## Ba2TiSnS6 (Fm-3m)
LDA results
formation energy from the elements: -1.43 eV/atom

## YZrPSe (#160)
PBEsol results
formation energy from the elements: -1.62 eV/atom